Calculated properties

r2SCAN+rVV10 run on Ir(111) with a terrace O density of 3.9 per nm², etch step *IrO + *O → IrO2(g) (the Ir is an adatom, and takes O from the terrace), cell area 1.02 nm² (remark: not checked against measurements) finished: energy of reaction to the adsorbed products, desorption energy not included = 0.34 eV
RPBE + a Boltzmann size-effect model run on Ru2MgSc3 [P4/mmm, tetragonal], Fuchs–Sondheimer p = 0, no grain-boundary scattering, averaged over orientations (remark: not checked against measurements; its bulk resistivity comes from a calculation that missed its lab check) finished: resistivity of a 5 nm wide square wire at 295 K = 39.7 μΩ cm, resistivity of a 10 nm wide square wire at 295 K = 25.9 μΩ cm, resistivity of a 20 nm wide square wire at 295 K = 19.1 μΩ cm, resistivity of a 50 nm wide square wire at 295 K = 15.1 μΩ cm
r2SCAN meta-GGA run on InN [P63mc], C on In's site at the I2 stacking fault on (0001), charge +1 (remark: not checked against measurements) finished: dopant segregation energy at the site closest to the fault plane, taken from the side of the polar fault with the lower dopant energy, negative values meaning segregation is favored = 0.292 eV, dopant segregation energy at the most favorable site near the fault, taken from the side of the polar fault with the lower dopant energy, negative values meaning segregation is favored = -0.006 eV
optB88-vdW//r2SCAN+rVV10 run on bare Mo(110) slab, reaction MoOCl4 → MoOCl3* + Cl* at a full inhibitor layer of butylphosphonic acid (bound by BuPO3H2 → PC4H10O3* + ½ H2; 5.9 per nm²), supercell area of 1.54 nm² (remark: not checked against measurements; from a constrained structure, not a true saddle) finished: apparent barrier (transition state vs. separated reactants) = 5.46 eV
DFT (PBEsol) run on periodic (001) heterostructure of rutile-structured TiO2 and SiO2, 2 and 2 cation planes in turn, stress-free, space group P21, the ideal rutile cell's axes a ≤ b, single domain at 0 K and fixed strain (remark: the same calculation in r2SCAN+rVV10 missed its lab check; functionals disagree on whether it's polar; the cell is polar, so this may be a frozen ferroelectric's response; undoped rutile TiO2 comes out much too soft) finished: avg. static dielectric constant κ = 272, total (electronic + ionic) out-of-plane dielectric constant = 27.2, static εr (E ∥ a) = 433, static dielectric tensor component εbb = 356, static dielectric constant along c = 27.1
r2SCAN on HSE06 geometries run on m-hafnium oxide, Y_{Hf}, charge 0, spin 1/2, about C1 symmetry, nucleus: Hf with 7 O at 2.04 to 2.22 Å, 2.14 Å from the atom with the most spin, mean of 2 alike (remark: a lower, rearranged state exists) finished: integrated spin magnetization in the atom's Voronoi volume = -0.014 electrons
r2SCAN on r2SCAN+rVV10 geometries run on amorphous SiO2 with 2.1 OSiMe3 and 2.1 OH per nm², reacted RuO4 (turned into CH3O4Ru (with CH3 from the slab, on Si)), surface coverage 0.69 nm⁻² (remark: one small patch, and a learned potential made the glass; the surface is metastable, as it has a lower form; other products may be lower) finished: vacuum level (VL) shift due to the adsorbate, referenced to the adsorbate-free surface = 0.40 eV
r2SCAN with semicore states run on low-density amorphous structure of InGaZnO4 at 5.53 grams per cubic centimetre, O atom (bonded to 2 In, 1 Ga and 1 Zn at 1.82 to 2.49 Å), non-defective cell, melt-quench realization 2 (remark: such values missed their lab check; a learned potential made the glass) finished: electric quadrupole coupling constant C_Q of the O-17 nucleus = 2.96 MHz